DFT results

1. hcp Ag (P63/mmc): revPBE+D3(BJ) near-Fermi-level density of states (DOS, window half-width ≈ 0.2 eV) 0.276 states/eV per atom, mean Fermi speed 13.50 10⁵ m/s